When Ir substituting for In (6-fold site) in Pt2In3 (P-3m1) (1 in 18) is calculated with PBEsol (remark: doubtful), the substitution energy is 2.25 eV.
We ran r2SCAN+rVV10 on a Si atom occupying an Al lattice site (site 2 of 3) in Ga<sub>5</sub>Al<sub>3</sub>As<sub>8</sub> (R3m, no. 160) (substituted fraction x = 1/9) and found that its substitution energy is 2.15 eV.
We ran r2SCAN+rVV10 on Na substituting for Sr in SrAg2S2 (Fddd) (1 in 6) and found that its substitution energy is 3.58 eV.
When a Bi atom occupying a Ge lattice site in Sc<sub>2</sub>GeSe<sub>4</sub> (I4<sub>1</sub>/amd, no. 141) (substituted fraction x = 1/4) is calculated with MS-PBEl (remark: doubtful: it includes the strain energy of another functional's geometry), the substitution energy is 0.75 eV.
When a Na atom occupying a Ti lattice site (8-fold site) in Ti<sub>5</sub>Ge<sub>3</sub> (P6<sub>3</sub>/mcm, no. 193) (substituted fraction x = 1/20) is calculated with PBEsol, the substitution energy is 3.05 eV.
We ran optB88-vdW on a Cd atom occupying an In lattice site in LaZnIn (P6<sub>3</sub>mc, no. 186) (substituted fraction x = 1/8) (remark: doubtful: it includes the strain energy of another functional's geometry) and found that its substitution energy is 0.54 eV.
We ran PBEsol on Au substituting for Pt (next to 4 Co, 4 Ni and 4 Pt) in CoPt2Ni2 (I4mm) (1 in 10) and found that its substitution energy is 0.62 eV.
When a Zn atom occupying an In lattice site in InAl<sub>2</sub>C (P6<sub>3</sub>/mmc, no. 194) (substituted fraction x = 1/8) is calculated with HSE06, the substitution energy is 0.14 eV.
When a P atom occupying a Se lattice site (3-fold site) in Se<sub>2</sub>Cl (C2/m, no. 12) (substituted fraction x = 1/24) is calculated with PET-MAD-S 1.6+D3(BJ) (machine-learned potential), the substitution energy is -0.07 eV.
When a Co atom occupying a Ni lattice site (4-fold site) in Y<sub>2</sub>RhNi<sub>3</sub>Ga<sub>4</sub> (C222, no. 21) (substituted fraction x = 1/9) is calculated with HSE06, the substitution energy is 0.90 eV.
We ran r2SCAN on a Ni atom occupying a Pd lattice site (next to 6 Sn and 3 Y) in YPdSn (P31m, no. 157) (substituted fraction x = 1/9) and found that its substitution energy is 0.72 eV.
When Si substituting for Al (8-fold site) in HfNi4Al3 (R-3m) (1 in 12) is calculated with SOGGA (remark: doubtful: it includes the strain energy of another functional's geometry), the substitution energy is 0.15 eV.
We ran PBEsol on a Cd atom occupying a Ga lattice site in Hf<sub>4</sub>ZnGa (P4/mcc, no. 124) (substituted fraction x = 1/4) and found that its substitution energy is 1.82 eV.
We ran PBEsol on C substituting for Ni in Ni2SiO4 (Fd-3m) (1 in 16) and found that its substitution energy is 4.78 eV.
When a Ge atom occupying an Al lattice site in Zr<sub>6</sub>RhAl<sub>2</sub> (P-62m, no. 189) (substituted fraction x = 1/6) is calculated with HSE06, the substitution energy is -0.99 eV.
We ran r2SCAN+rVV10 on a Cu atom occupying a Ge lattice site in La<sub>4</sub>GeAs<sub>2</sub> (I-42d, no. 122) (substituted fraction x = 1/4) and found that its substitution energy is 2.38 eV.
We ran HSE06 on a Sc atom occupying a Mg lattice site (site 2 of 2) in MgBiO<sub>3</sub> (R3, no. 146) (substituted fraction x = 1/8) and found that its substitution energy is -2.33 eV.
When a Br atom occupying a F lattice site (next to 4 Rb) in Rb<sub>3</sub>PdF<sub>5</sub> (P4/mbm, no. 127) (substituted fraction x = 1/20) is calculated with HSE06 (remark: doubtful: it includes the strain energy of another functional's geometry), the substitution energy is 1.92 eV.
We ran r2SCAN on a Si atom occupying a Sb lattice site in Zn<sub>2</sub>Sn<sub>2</sub>P<sub>3</sub>Sb (C2, no. 5) (substituted fraction x = 1/4) and found that its substitution energy is 1.04 eV.
When a N atom occupying an O lattice site (2-fold site) in CaGa<sub>2</sub>As<sub>2</sub>O<sub>7</sub> (R32, no. 155) (substituted fraction x = 1/21) is calculated with HSE06, the substitution energy is 4.77 eV.
We ran PBEsol on Co substituting for Ni in LaIr3Ni2 (P6/mmm) (1 in 12) and found that its substitution energy is 0.42 eV.
We ran r2SCAN on a Zr atom occupying a Hf lattice site in Hf<sub>2</sub>PSe<sub>2</sub> (R-3m, no. 166) (substituted fraction x = 1/14) (remark: doubtful: it includes the strain energy of another functional's geometry) and found that its substitution energy is -0.21 eV.
When a Ga atom occupying a Si lattice site (site 2 of 2) in LaThPt<sub>4</sub>Si<sub>4</sub> (C2/m, no. 12) (substituted fraction x = 1/12) is calculated with MS-PBEl (remark: doubtful: it includes the strain energy of another functional's geometry), the substitution energy is 0.10 eV.
We ran PBEsol on phosphorus at the sulfur position in AgInGeS4 (I-4) (substituted fraction x = 1/20) and found that its substitution energy is 1.76 eV.